Relaxed structures from a DFT study of Zr substituting for Si at the coincidence interface of Si-terminated CoSi2(111) with Ta-terminated WC-type TaN(0001)

They can include metastable forms and reference structures, such as a clean host or a free molecule. Learned potentials proposed many of the starting structures, and made any amorphous part.

A slab (Co35N36Si69Ta48Zr), relaxed in r2SCAN with the first 45 atoms held:
189
Lattice="9.3964 3.255 0 -7.5171 6.51 0 0 0 37.41" pbc="T T F"
N -0.974 2.744 13.722
N -3.788 3.32 13.722
N 6.529 3.841 13.749
N 0.934 4.908 13.749
N -1.882 5.469 13.722
N -4.71 6.039 13.749
N -0.03 0.044 13.817
N 4.682 1.687 13.768
N 1.865 2.205 13.768
N 3.722 4.386 13.768
N 2.799 7.108 13.817
N -0.016 7.635 13.817
Ta -1.312 1.146 15.223
Ta 0.571 3.227 15.17
Ta -2.215 3.844 15.227
Ta -5.002 4.412 15.223
Ta 5.255 4.995 15.17
Ta -0.329 5.974 15.223
Ta -3.073 6.565 15.17
Ta 1.574 0.55 15.258
Ta 6.261 2.263 15.258
Ta 3.423 2.759 15.314
Ta 2.434 5.465 15.258
Ta 1.544 8.184 15.473
Si -0.207 0.553 17.38
Si 5.188 3.728 17.352
Si 1.702 3.803 17.352
Si 3.328 7.006 17.38
Si -0.368 7.228 17.38
Si -4.138 7.257 17.352
Si -2.215 3.844 17.686
Co -0.345 2.753 17.779
Co 7.234 2.831 17.846
Co -5.937 5.933 17.846
Co -2.204 6.009 17.779
Co 1.456 6.023 17.846
Co 5.302 6.026 17.779
Co 3.423 2.759 18.279
Si 1.526 1.652 18.813
Si -0.294 4.922 18.784
Si 7.155 4.897 18.784
Si -4.108 4.968 18.784
Si 3.413 4.956 18.813
Si -2.187 8.18 18.813
Si 1.544 8.184 18.778
Ta 1.543 0.589 6.506
Ta -1.275 1.131 6.504
Ta 6.243 2.217 6.506
Ta 3.423 2.76 6.504
Ta 0.604 3.302 6.502
Ta -2.215 3.845 6.499
Ta -5.035 4.388 6.504
Ta 5.302 4.929 6.502
Ta 2.483 5.473 6.506
Ta -0.335 6.016 6.504
Ta -3.155 6.558 6.502
Ta 1.544 8.185 6.511
N -0.022 0.045 7.984
N 4.676 1.676 7.979
N 1.858 2.216 7.979
N -0.962 2.758 7.976
N -3.782 3.303 7.976
N 6.555 3.844 7.979
N 3.735 4.387 7.979
N 0.918 4.93 7.979
N -1.901 5.473 7.976
N -4.721 6.015 7.979
N 2.795 7.101 7.984
N -0.02 7.643 7.984
Ta 1.543 0.589 9.412
Ta -1.275 1.13 9.409
Ta 6.243 2.216 9.412
Ta 3.423 2.759 9.409
Ta 0.605 3.301 9.405
Ta -2.215 3.844 9.4
Ta -5.036 4.388 9.409
Ta 5.301 4.929 9.405
Ta 2.483 5.473 9.412
Ta -0.334 6.016 9.409
Ta -3.154 6.558 9.405
Ta 1.544 8.184 9.424
N -0.024 0.041 10.88
N 4.677 1.679 10.866
N 1.86 2.213 10.866
N -0.964 2.755 10.857
N -3.784 3.306 10.857
N 6.554 3.842 10.862
N 3.732 4.386 10.866
N 0.92 4.93 10.862
N -1.897 5.473 10.857
N -4.722 6.017 10.862
N 2.793 7.104 10.88
N -0.017 7.643 10.88
Ta 1.541 0.589 12.331
Ta -1.28 1.123 12.32
Ta 6.244 2.214 12.331
Ta 3.423 2.759 12.331
Ta 0.607 3.297 12.304
Ta -2.215 3.844 12.299
Ta -5.039 4.396 12.32
Ta 5.297 4.929 12.304
Ta 2.485 5.475 12.331
Ta -0.325 6.014 12.32
Ta -3.152 6.562 12.304
Ta 1.544 8.184 12.376
Si -0.341 2.749 20.26
Si 7.189 2.763 20.269
Si -5.972 6.007 20.268
Si -2.202 6.014 20.259
Si 1.538 6.018 20.269
Si 5.297 6.024 20.261
Si 3.424 2.759 20.472
Co -4.086 4.934 21.031
Co -0.335 4.92 21.032
Co 7.174 4.933 21.031
Co 1.545 8.184 21.038
Co 1.508 1.654 21.072
Co 3.423 4.971 21.073
Co -2.178 8.164 21.071
Si -0.364 0.578 21.845
Si -2.215 3.843 21.836
Si 1.537 3.846 21.847
Si 5.308 3.849 21.847
Si -4.092 7.092 21.847
Si -0.311 7.08 21.845
Si 3.429 7.129 21.846
Si 1.54 1.671 23.381
Si -4.09 4.932 23.354
Si -0.332 4.926 23.354
Si 3.425 4.937 23.382
Si 7.18 4.929 23.354
Si -2.207 8.181 23.381
Si 1.546 8.184 23.361
Co -0.343 0.585 24.138
Co -2.213 3.843 24.127
Co 1.547 3.842 24.138
Co 5.302 3.842 24.138
Co -4.092 7.101 24.137
Co -0.326 7.093 24.137
Co 3.426 7.108 24.138
Si -0.337 2.758 24.886
Si 3.424 2.757 24.905
Si 7.178 2.753 24.895
Si -5.972 6.019 24.895
Si -2.213 6.01 24.886
Si 1.55 6.01 24.895
Si 5.305 6.014 24.887
Si -0.337 0.582 26.44
Si -2.213 3.841 26.435
Si 1.552 3.843 26.442
Si 5.303 3.836 26.442
Si -4.096 7.101 26.441
Si -0.327 7.095 26.439
Si 3.425 7.103 26.44
Co 7.183 2.748 27.202
Co -0.331 2.752 27.184
Co 3.425 2.756 27.217
Co -5.975 6.016 27.203
Co -2.21 6.016 27.183
Co 1.553 6.013 27.203
Co 5.3 6.011 27.185
Si 1.542 1.676 27.992
Si -4.078 4.92 27.958
Si -0.342 4.917 27.957
Si 3.434 4.926 27.994
Si 7.182 4.936 27.957
Si -2.214 8.173 27.992
Si 1.547 8.179 27.989
Si 7.185 2.723 29.497
Si -0.341 2.764 29.492
Si 3.426 2.756 29.509
Si -6.002 6.026 29.497
Si -2.216 6.001 29.492
Si 1.575 6.029 29.497
Si 5.315 6.013 29.493
Co -4.118 4.933 30.244
Co -0.313 4.944 30.244
Co 7.191 4.899 30.244
Co 1.56 1.668 30.285
Co 3.417 4.915 30.286
Co -2.218 8.193 30.284
Co 1.546 8.18 30.29
Si -0.34 0.591 30.926
Si 1.52 3.847 30.924
Si 5.325 3.86 30.923
Si -4.085 7.069 30.923
Si -0.335 7.085 30.925
Si 3.434 7.1 30.928
Zr -2.212 3.841 31.354

A slab (Co35N36Si69Ta48Zr), relaxed in r2SCAN with the first 45 atoms held:
189
Lattice="9.3964 3.255 0 -7.5171 6.51 0 0 0 37.41" pbc="T T F"
N -0.974 2.744 13.722
N -3.788 3.32 13.722
N 6.529 3.841 13.749
N 0.934 4.908 13.749
N -1.882 5.469 13.722
N -4.71 6.039 13.749
N -0.03 0.044 13.817
N 4.682 1.687 13.768
N 1.865 2.205 13.768
N 3.722 4.386 13.768
N 2.799 7.108 13.817
N -0.016 7.635 13.817
Ta -1.312 1.146 15.223
Ta 0.571 3.227 15.17
Ta -2.215 3.844 15.227
Ta -5.002 4.412 15.223
Ta 5.255 4.995 15.17
Ta -0.329 5.974 15.223
Ta -3.073 6.565 15.17
Ta 1.574 0.55 15.258
Ta 6.261 2.263 15.258
Ta 3.423 2.759 15.314
Ta 2.434 5.465 15.258
Ta 1.544 8.184 15.473
Si -0.207 0.553 17.38
Si 5.188 3.728 17.352
Si 1.702 3.803 17.352
Si 3.328 7.006 17.38
Si -0.368 7.228 17.38
Si -4.138 7.257 17.352
Si -2.215 3.844 17.686
Co -0.345 2.753 17.779
Co 7.234 2.831 17.846
Co -5.937 5.933 17.846
Co -2.204 6.009 17.779
Co 1.456 6.023 17.846
Co 5.302 6.026 17.779
Co 3.423 2.759 18.279
Si 1.526 1.652 18.813
Si -0.294 4.922 18.784
Si 7.155 4.897 18.784
Si -4.108 4.968 18.784
Si 3.413 4.956 18.813
Si -2.187 8.18 18.813
Si 1.544 8.184 18.778
Ta 1.543 0.589 6.504
Ta -1.275 1.131 6.503
Ta 6.243 2.217 6.504
Ta 3.423 2.76 6.502
Ta 0.605 3.303 6.501
Ta -2.215 3.845 6.498
Ta -5.035 4.388 6.503
Ta 5.302 4.929 6.501
Ta 2.483 5.473 6.504
Ta -0.335 6.016 6.503
Ta -3.155 6.558 6.501
Ta 1.544 8.185 6.509
N -0.022 0.045 7.983
N 4.677 1.676 7.978
N 1.858 2.216 7.978
N -0.962 2.758 7.975
N -3.782 3.303 7.975
N 6.555 3.844 7.978
N 3.735 4.387 7.978
N 0.918 4.93 7.978
N -1.9 5.473 7.975
N -4.722 6.015 7.978
N 2.795 7.101 7.983
N -0.02 7.643 7.983
Ta 1.543 0.589 9.411
Ta -1.275 1.13 9.408
Ta 6.243 2.216 9.411
Ta 3.423 2.759 9.408
Ta 0.605 3.301 9.403
Ta -2.215 3.844 9.399
Ta -5.036 4.388 9.408
Ta 5.301 4.929 9.403
Ta 2.483 5.473 9.411
Ta -0.334 6.016 9.408
Ta -3.154 6.558 9.403
Ta 1.544 8.184 9.422
N -0.024 0.041 10.879
N 4.677 1.679 10.865
N 1.86 2.214 10.865
N -0.964 2.755 10.857
N -3.784 3.306 10.857
N 6.554 3.842 10.862
N 3.732 4.386 10.865
N 0.92 4.93 10.861
N -1.897 5.473 10.857
N -4.722 6.017 10.861
N 2.793 7.104 10.879
N -0.017 7.643 10.879
Ta 1.541 0.589 12.33
Ta -1.28 1.123 12.32
Ta 6.244 2.214 12.331
Ta 3.423 2.759 12.33
Ta 0.607 3.297 12.304
Ta -2.215 3.844 12.299
Ta -5.039 4.396 12.32
Ta 5.297 4.929 12.304
Ta 2.485 5.475 12.331
Ta -0.325 6.014 12.32
Ta -3.152 6.562 12.304
Ta 1.544 8.184 12.375
Si -0.34 2.752 20.263
Si 7.19 2.765 20.269
Si -5.972 6.006 20.272
Si -2.203 6.016 20.26
Si 1.538 6.018 20.27
Si 5.297 6.025 20.258
Si 3.429 2.762 20.474
Co -4.085 4.931 21.032
Co -0.336 4.925 21.033
Co 7.173 4.938 21.03
Co 1.542 8.184 21.037
Co 1.512 1.656 21.068
Co 3.427 4.973 21.07
Co -2.174 8.164 21.07
Si -0.362 0.58 21.839
Si -2.212 3.847 21.834
Si 1.539 3.848 21.842
Si 5.311 3.848 21.844
Si -4.091 7.093 21.842
Si 3.425 7.13 21.845
Si -0.311 7.082 21.854
Si 1.543 1.675 23.383
Si -4.094 4.933 23.352
Si -0.334 4.929 23.356
Si 3.431 4.935 23.376
Si 7.183 4.939 23.352
Si -2.206 8.185 23.38
Si 1.549 8.185 23.361
Co -0.345 0.593 24.125
Co 5.313 3.847 24.137
Co -2.216 3.851 24.133
Co 1.552 3.85 24.126
Co -4.091 7.097 24.127
Co 3.428 7.104 24.14
Co -0.326 7.095 24.151
Si -0.329 2.764 24.901
Si 3.428 2.756 24.91
Si 7.184 2.751 24.907
Si -5.978 6.022 24.906
Si -2.207 6.018 24.902
Si 1.546 6.017 24.908
Si 5.305 6.016 24.899
Si -0.38 0.56 26.415
Si -2.271 3.876 26.428
Si 1.543 3.898 26.413
Si 5.358 3.879 26.426
Si 3.431 7.04 26.432
Si -4.045 7.077 26.415
Si -0.33 7.097 26.46
Co 7.166 2.745 27.225
Co -0.421 2.806 27.203
Co 3.509 2.81 27.211
Co -5.97 5.921 27.206
Co -2.194 6.007 27.222
Co 1.548 6.035 27.225
Co 5.305 6.012 27.225
Si -4.08 4.931 28.026
Si -0.319 4.934 28.03
Si 3.418 4.937 28.034
Si 7.179 4.914 28.029
Si -2.214 8.169 28.037
Si 1.537 8.19 28.034
Zr 1.545 1.678 28.084
Si 7.187 2.75 29.534
Si -2.21 6.021 29.532
Si 1.54 6.015 29.534
Si 5.303 6.012 29.539
Si -0.415 2.795 29.622
Si 3.498 2.807 29.623
Si -5.964 5.928 29.62
Co -4.059 4.914 30.322
Co -0.339 4.947 30.327
Co 7.153 4.907 30.325
Co 3.421 4.964 30.331
Co -2.194 8.176 30.335
Co 1.533 8.173 30.331
Co 1.544 1.675 30.511
Si -0.357 0.577 31
Si -2.21 3.836 31.003
Si 5.293 3.844 31.008
Si 1.543 3.871 30.999
Si -4.073 7.088 31
Si -0.332 7.099 30.997
Si 3.429 7.109 31.005

A slab (Co35N36Si69Ta48Zr), relaxed in r2SCAN with the first 45 atoms held:
189
Lattice="9.3964 3.255 0 -7.5171 6.51 0 0 0 37.41" pbc="T T F"
N -0.974 2.744 13.722
N -3.788 3.32 13.722
N 6.529 3.841 13.749
N 0.934 4.908 13.749
N -1.882 5.469 13.722
N -4.71 6.039 13.749
N -0.03 0.044 13.817
N 4.682 1.687 13.768
N 1.865 2.205 13.768
N 3.722 4.386 13.768
N 2.799 7.108 13.817
N -0.016 7.635 13.817
Ta -1.312 1.146 15.223
Ta 0.571 3.227 15.17
Ta -2.215 3.844 15.227
Ta -5.002 4.412 15.223
Ta 5.255 4.995 15.17
Ta -0.329 5.974 15.223
Ta -3.073 6.565 15.17
Ta 1.574 0.55 15.258
Ta 6.261 2.263 15.258
Ta 3.423 2.759 15.314
Ta 2.434 5.465 15.258
Ta 1.544 8.184 15.473
Si -0.207 0.553 17.38
Si 5.188 3.728 17.352
Si 1.702 3.803 17.352
Si 3.328 7.006 17.38
Si -0.368 7.228 17.38
Si -4.138 7.257 17.352
Si -2.215 3.844 17.686
Co -0.345 2.753 17.779
Co 7.234 2.831 17.846
Co -5.937 5.933 17.846
Co -2.204 6.009 17.779
Co 1.456 6.023 17.846
Co 5.302 6.026 17.779
Co 3.423 2.759 18.279
Si 1.526 1.652 18.813
Si -0.294 4.922 18.784
Si 7.155 4.897 18.784
Si -4.108 4.968 18.784
Si 3.413 4.956 18.813
Si -2.187 8.18 18.813
Si 1.544 8.184 18.778
Ta 1.543 0.589 6.506
Ta -1.275 1.131 6.505
Ta 6.243 2.217 6.506
Ta 3.423 2.76 6.504
Ta 0.605 3.302 6.502
Ta -2.215 3.845 6.5
Ta -5.035 4.388 6.505
Ta 5.302 4.929 6.502
Ta 2.483 5.473 6.506
Ta -0.335 6.016 6.505
Ta -3.155 6.558 6.502
Ta 1.544 8.185 6.511
N -0.022 0.045 7.984
N 4.677 1.676 7.979
N 1.858 2.216 7.979
N -0.962 2.758 7.976
N -3.782 3.303 7.976
N 6.555 3.844 7.979
N 3.735 4.387 7.979
N 0.918 4.93 7.979
N -1.9 5.473 7.976
N -4.721 6.015 7.979
N 2.795 7.101 7.984
N -0.02 7.643 7.984
Ta 1.543 0.589 9.412
Ta -1.275 1.13 9.409
Ta 6.243 2.216 9.412
Ta 3.423 2.759 9.409
Ta 0.605 3.301 9.405
Ta -2.215 3.844 9.4
Ta -5.036 4.388 9.409
Ta 5.301 4.929 9.405
Ta 2.483 5.473 9.412
Ta -0.334 6.016 9.409
Ta -3.154 6.558 9.405
Ta 1.544 8.184 9.424
N -0.024 0.041 10.88
N 4.677 1.679 10.866
N 1.86 2.214 10.866
N -0.964 2.755 10.857
N -3.784 3.306 10.857
N 6.554 3.842 10.863
N 3.732 4.386 10.866
N 0.92 4.93 10.862
N -1.897 5.473 10.857
N -4.722 6.017 10.862
N 2.793 7.104 10.88
N -0.017 7.643 10.88
Ta 1.541 0.589 12.331
Ta -1.28 1.123 12.32
Ta 6.244 2.214 12.331
Ta 3.423 2.759 12.331
Ta 0.607 3.297 12.304
Ta -2.215 3.844 12.299
Ta -5.039 4.396 12.32
Ta 5.297 4.929 12.304
Ta 2.485 5.475 12.331
Ta -0.325 6.014 12.32
Ta -3.152 6.562 12.304
Ta 1.544 8.184 12.376
Si -0.342 2.751 20.259
Si 7.189 2.765 20.268
Si -5.973 6.011 20.268
Si -2.204 6.018 20.259
Si 1.537 6.02 20.269
Si 5.295 6.027 20.26
Si 3.423 2.764 20.471
Co -4.088 4.937 21.03
Co -0.338 4.923 21.03
Co 7.172 4.936 21.028
Co 1.545 8.187 21.034
Co 1.507 1.659 21.068
Co 3.422 4.974 21.073
Co -2.18 8.168 21.069
Si -0.365 0.582 21.834
Si -2.218 3.846 21.827
Si 1.535 3.851 21.843
Si 5.306 3.853 21.844
Si -4.095 7.097 21.84
Si -0.312 7.085 21.838
Si 3.427 7.133 21.844
Si 1.541 1.683 23.376
Si -4.092 4.941 23.355
Si -0.335 4.934 23.355
Si 3.424 4.944 23.382
Si 7.176 4.939 23.351
Si -2.21 8.189 23.379
Si 1.545 8.19 23.356
Co -0.344 0.596 24.118
Co 5.302 3.85 24.133
Co -2.218 3.853 24.118
Co 1.542 3.855 24.133
Co -4.093 7.109 24.127
Co -0.328 7.099 24.126
Co 3.427 7.117 24.133
Si -0.342 2.767 24.88
Si 3.421 2.768 24.902
Si 7.182 2.761 24.887
Si -5.976 6.03 24.888
Si -2.214 6.02 24.892
Si 1.55 6.023 24.897
Si 5.302 6.022 24.892
Si -0.339 0.598 26.422
Si 5.308 3.84 26.438
Si -2.227 3.862 26.428
Si 1.531 3.855 26.437
Si -4.082 7.119 26.432
Si -0.332 7.092 26.433
Si 3.432 7.127 26.439
Co 7.202 2.75 27.183
Co -0.361 2.757 27.178
Co 3.412 2.779 27.206
Co -2.214 6.024 27.192
Co 1.561 6.029 27.201
Co 5.3 6.013 27.197
Co -5.973 6.056 27.185
Si 1.531 1.71 27.991
Si -4.123 4.933 27.977
Si -0.312 4.919 27.976
Si 3.425 4.939 27.997
Si 7.166 4.914 27.983
Si -2.208 8.221 27.982
Si 1.57 8.193 27.989
Si -0.418 2.75 29.46
Si 7.235 2.71 29.468
Si 3.434 2.77 29.501
Si 1.538 6.017 29.498
Si 5.301 6.037 29.495
Si -5.952 6.109 29.468
Zr -2.215 6.021 29.787
Co 1.474 1.776 30.306
Co 7.142 4.841 30.295
Co 3.428 4.944 30.308
Co 1.651 8.209 30.302
Co -0.239 4.824 30.355
Co -4.24 4.914 30.356
Co -2.167 8.328 30.364
Si -0.337 0.6 30.93
Si 1.674 3.866 31.035
Si 5.239 3.956 31.029
Si 3.366 7.003 31.036
Si -2.265 3.661 31.052
Si -0.144 7.164 31.053
Si -4.239 7.25 31.053

A slab (Co35N36Si69Ta48Zr, net moment 1.9 μB), relaxed in r2SCAN with the first 45 atoms held:
189
Lattice="9.3964 3.255 0 -7.5171 6.51 0 0 0 37.41" pbc="T T F"
N -0.974 2.744 13.722
N -3.788 3.32 13.722
N 6.529 3.841 13.749
N 0.934 4.908 13.749
N -1.882 5.469 13.722
N -4.71 6.039 13.749
N -0.03 0.044 13.817
N 4.682 1.687 13.768
N 1.865 2.205 13.768
N 3.722 4.386 13.768
N 2.799 7.108 13.817
N -0.016 7.635 13.817
Ta -1.312 1.146 15.223
Ta 0.571 3.227 15.17
Ta -2.215 3.844 15.227
Ta -5.002 4.412 15.223
Ta 5.255 4.995 15.17
Ta -0.329 5.974 15.223
Ta -3.073 6.565 15.17
Ta 1.574 0.55 15.258
Ta 6.261 2.263 15.258
Ta 3.423 2.759 15.314
Ta 2.434 5.465 15.258
Ta 1.544 8.184 15.473
Si -0.207 0.553 17.38
Si 5.188 3.728 17.352
Si 1.702 3.803 17.352
Si 3.328 7.006 17.38
Si -0.368 7.228 17.38
Si -4.138 7.257 17.352
Si -2.215 3.844 17.686
Co -0.345 2.753 17.779
Co 7.234 2.831 17.846
Co -5.937 5.933 17.846
Co -2.204 6.009 17.779
Co 1.456 6.023 17.846
Co 5.302 6.026 17.779
Co 3.423 2.759 18.279
Si 1.526 1.652 18.813
Si -0.294 4.922 18.784
Si 7.155 4.897 18.784
Si -4.108 4.968 18.784
Si 3.413 4.956 18.813
Si -2.187 8.18 18.813
Si 1.544 8.184 18.778
Zr -0.644 4.392 4.292
Ta 1.548 0.587 6.496
Ta -1.275 1.134 6.481
Ta 6.245 2.222 6.497
Ta 3.427 2.755 6.494
Ta 0.627 3.282 6.531
Ta -2.243 3.834 6.528
Ta -5.04 4.385 6.495
Ta 5.296 4.928 6.493
Ta 2.48 5.472 6.483
Ta -0.329 6.045 6.534
Ta -3.152 6.555 6.479
Ta 1.544 8.19 6.501
N -0.021 0.045 7.975
N 4.677 1.677 7.97
N 1.876 2.2 7.991
N -0.963 2.754 7.977
N 6.554 3.844 7.97
N 3.736 4.386 7.97
N 0.922 4.931 7.98
N -1.904 5.476 7.977
N -4.723 6.014 7.97
N 5.591 6.55 7.987
N 2.795 7.102 7.974
N -0.015 7.667 7.996
Ta 1.544 0.587 9.412
Ta -1.275 1.131 9.405
Ta 6.243 2.219 9.412
Ta 3.425 2.758 9.409
Ta 0.606 3.3 9.412
Ta -2.217 3.844 9.408
Ta -5.038 4.388 9.409
Ta 5.299 4.928 9.404
Ta 2.482 5.473 9.408
Ta -0.333 6.018 9.417
Ta -3.153 6.557 9.401
Ta 1.545 8.187 9.423
N -0.024 0.042 10.879
N 4.678 1.678 10.865
N 1.861 2.212 10.868
N -0.964 2.754 10.859
N -3.786 3.305 10.859
N 6.555 3.842 10.861
N 3.731 4.386 10.865
N 0.921 4.93 10.864
N -1.897 5.473 10.859
N -4.722 6.016 10.861
N 2.792 7.103 10.879
N -0.016 7.645 10.882
Ta 1.541 0.589 12.331
Ta -1.28 1.123 12.32
Ta 6.244 2.215 12.331
Ta 3.423 2.759 12.331
Ta 0.607 3.297 12.305
Ta -2.215 3.844 12.3
Ta -5.039 4.396 12.32
Ta 5.297 4.929 12.304
Ta 2.485 5.475 12.33
Ta -0.325 6.014 12.322
Ta -3.152 6.562 12.303
Ta 1.544 8.184 12.375
Si -0.337 2.751 20.261
Si 7.189 2.766 20.27
Si -5.972 6.005 20.269
Si -2.202 6.016 20.262
Si 1.536 6.017 20.268
Si 5.298 6.027 20.258
Si 3.427 2.758 20.472
Co -4.086 4.935 21.034
Co -0.336 4.921 21.035
Co 7.176 4.942 21.032
Co 1.54 8.182 21.038
Co 1.514 1.651 21.072
Co 3.424 4.97 21.066
Co -2.177 8.165 21.073
Si -0.363 0.579 21.836
Si 1.538 3.847 21.84
Si 5.31 3.852 21.841
Si 3.428 7.129 21.84
Si -2.215 3.85 21.852
Si -4.088 7.091 21.861
Si -0.315 7.079 21.862
Si 1.559 1.665 23.377
Si -4.085 4.934 23.354
Si -0.333 4.929 23.356
Si 3.429 4.937 23.369
Si 7.183 4.95 23.352
Si -2.205 8.18 23.38
Si 1.535 8.179 23.358
Co -0.339 0.59 24.119
Co 1.55 3.843 24.127
Co 5.309 3.848 24.128
Co 3.427 7.109 24.128
Co -2.212 3.868 24.16
Co -4.07 7.09 24.164
Co -0.342 7.083 24.167
Si -0.333 2.76 24.867
Si 3.432 2.761 24.883
Si 7.185 2.758 24.872
Si -5.973 6.019 24.872
Si 1.553 6.011 24.879
Si 5.305 6.019 24.874
Si -2.208 6.014 24.999
Si -0.33 0.59 26.419
Si 1.546 3.844 26.43
Si 5.313 3.838 26.43
Si 3.436 7.11 26.431
Si -2.217 3.859 26.455
Si -4.071 7.103 26.456
Si -0.33 7.082 26.459
Co -0.337 2.757 27.166
Co 3.429 2.771 27.186
Co 7.197 2.751 27.167
Co -5.966 6.028 27.168
Co 1.567 6.01 27.183
Co 5.302 6.008 27.181
Co -2.206 6.015 27.358
Si 1.543 1.687 27.947
Si -4.105 4.918 27.934
Si -0.304 4.92 27.936
Si 7.184 4.914 27.94
Si -2.21 8.208 27.936
Si 1.567 8.186 27.944
Si 3.434 4.927 27.965
Si 7.198 2.691 29.465
Si -0.386 2.784 29.464
Si 3.43 2.751 29.481
Si 1.551 6.02 29.481
Si 5.319 6.018 29.479
Si -5.911 6.054 29.465
Co 1.493 1.751 30.232
Co 7.153 4.838 30.225
Co -3.913 5.03 30.173
Co -0.494 5.025 30.176
Co -2.205 7.981 30.175
Co 1.649 8.197 30.228
Co 3.435 4.929 30.25
Si -0.328 0.589 30.849
Si 5.306 3.678 30.835
Si 1.419 3.93 30.838
Si 3.578 7.175 30.838
Si -2.213 3.717 30.858
Si -4.192 7.17 30.863
Si -0.21 7.154 30.862
